DFT results

Crystal	Space group	Case	Theory	Work function [eV]
(10-10) hexagonal CuPt3Sc3Ge2 surface	P-62m	17.0 Å film	r2SCAN	3.93